| compound | space group | functional | remark | formation energy referenced to the I-4 phases of Zn4SSe2Te and Cd4SSe2Te [meV atom⁻¹] |
|---|---|---|---|---|
| ordered Zn0.25Cd0.75S0.25Se0.5Te0.25 | #1 | TPSSh | doubtful: it includes the strain energy of another functional's geometry | 4.322 |